{"compound": "F-covered monoclinic ZrO₂(1̄11), 18.0 F atoms/nm²", "system": "reaction ZrH2* + F* + H2(g) → ZrH3* + HF(g) at a top Zr atom (originally bonded to 6 F; already out on the surface, 6.4 Å from its lattice site), in a rebuilt form of the surface, 1.33 nm² cell", "method": "rev-vdW-DF2//r2SCAN+rVV10", "remark": "not checked against measurements; includes a rearrangement of the surface; the surface has many rebuilt forms, and lower ones may exist; the surface is metastable, as it has a lower form", "reaction energy of the ligand's uptake [eV]": 1.62}
{"compound": "α-AlF₃(011̄2), 5c site", "system": "reaction Al* + F* + iPrOH(g) → Al(OiPr)* + HF(g) at a top Al atom (originally bonded to 5 F), 1.92 nm² cell", "method": "r2SCAN+rVV10", "remark": "not checked against measurements", "reaction energy of the ligand's uptake [eV]": -0.09}
{"compound": "β-ZrF₄(100) carrying one extra ZrF₄ formula unit", "system": "reaction Zr* + F* + HCOOH(g) → Zr(HCOO)* + HF(g) at the added Zr atom (originally bonded to 6 F), 1.54 nm² cell", "method": "r2SCAN+rVV10", "remark": "not checked against measurements", "reaction energy of the ligand's uptake [eV]": -0.42}
{"compound": "F-covered bixbyite In₂O₃(111) with 3.4 F atoms per nm²", "system": "reaction In(dmae)* + F* + Hdmae(g) → In(dmae)2* + HF(g) (dmae = 2-dimethylaminoethoxide) at a top In atom (originally bonded to 3 O and 3 F), 1.78 nm² cell", "method": "r2SCAN+rVV10", "remark": "not checked against measurements; a state may be metastable; crowded by its periodic images", "reaction energy of the ligand's uptake [eV]": -0.20}